{"formula": "Ni8N", "sg": "P42/mnm", "xc": "r²SCAN", "remark": "doubtful", "lowest zone-center optical phonon frequency (negative if imaginary) [cm^-1]": -50.04}
{"formula": "CoAuCu4Sn6", "sg": "P-3m1", "case": "at 10 GPa", "xc": "LDA", "density of states within about 0.4 eV of the Fermi energy [states/eV per atom]": 0.396}
{"formula": "IrAg2CuAl4", "sg": "P3m1, #156", "case": "(0001)-plane biaxial strain: +1.5%", "xc": "HSE06", "calculated bandgap [eV]": 0.0}
{"formula": "Ca7As3O2", "sg": "I4/mmm", "xc": "MACE-MPA-0 (machine-learned potential)", "lowest zone-center optical phonon frequency (negative if imaginary) [cm^-1]": 55.60}
{"formula": "V2PdAg", "sg": "P4/mmm", "xc": "PET-OMat-S (machine-learned potential)", "C44 [GPa]": 90.57, "Poisson's ratio (Hill)": 0.327}
{"formula": "manganese aluminum (MnAl)", "sg": "P4/mmm, #123", "case": "+3% [110] uniaxial strain", "xc": "OFR2", "remark": "doubtful: the cell isn't fully relaxed", "density of states within about 0.2 eV of the Fermi energy [states/eV per atom]": 0.505, "average band velocity magnitude at EF [10⁵ m/s]": 4.836, "spin polarization ratio near the Fermi energy [%]": -38.27, "highest spin moment of any atom [μ_B]": 2.468, "strain energy Es [meV per atom]": 6.459, "axial stress under uniaxial loading (tensile positive) [GPa]": 5.512, "expt.": "unstrained MnAl (τ, P4/mmm): ordered moment 1.94 μB (for Mn)"}
{"formula": "MgScInAl", "sg": "Pmmm, #47", "xc": "PBEsol", "density of states within about 0.2 eV of the Fermi energy [states/eV per atom]": 0.330, "average band velocity magnitude at EF [10⁵ m/s]": 7.091}
{"formula": "MnAu5", "sg": "Cmmm", "xc": "MACE-MPA-0 (machine-learned potential)", "lowest zone-center optical phonon frequency (negative if imaginary) [cm^-1]": 60.66}
{"formula": "CsTiSe2", "sg": "C2/c, #15", "xc": "LAK", "calculated bandgap [eV]": 1.1}
{"formula": "WFe2Ni5", "sg": "I4/mmm, #139", "xc": "PBEsol", "bulk elastic modulus [GPa]": 239}
{"formula": "MgScNO", "sg": "Pbcm, #57", "case": "pressure: 4.5 GPa", "xc": "HSE06", "volume per atom [Å³ per atom]": 12}
{"formula": "lead(II) zirconate (PbZrO3)", "sg": "R-3c, #167", "case": "+3% shear, axes [1-100] and [0001]", "xc": "HSE06", "calculated smallest direct gap [eV]": 3.571, "median optical excitation energy [eV]": 7.736, "strain energy Es [meV per atom]": 1.255, "shear stress σs [GPa]": 1.611}